Formula  Symmetry  Case  Functional  Remark  Result
zinc-blende InAs  F-43m  H on As's site  HSE06 hybrid DFT  this charge state isn't settled  H–In nearest-neighbour bond length for charge +2 2.08 angstrom; displacement of H from the lattice site in charge state +2 0.98 angstrom
wurtzite InN  P63mc  H on N's site  r2SCAN meta-GGA  -  H–In nearest-neighbour bond length for charge +2 2.28 angstrom; displacement of H from the lattice site in charge state +2 0.07 angstrom
Al7InN8  Cm  substitutional H on the N site, chemically ordered alloy, 4b position with a first shell of 3 Al and 1 In at a mean radius of 1.92 Å  r2SCAN meta-GGA  -  H–In nearest-neighbour bond length for charge +2 1.98 angstrom; displacement of H from the lattice site in charge state +2 0.10 angstrom; H–Al nearest-neighbour bond length for charge 0 1.65 angstrom; displacement of H from the lattice site in charge state 0 1.34 angstrom